LiCaAcN2 in P3m1 by r²SCAN -> electronic dielectric constant 6.25
intermetallic Ti₃Mo₂Cd in P3̄m1, No. 164 by r²SCAN -> net magnetic moment μ 0.00 μB per atom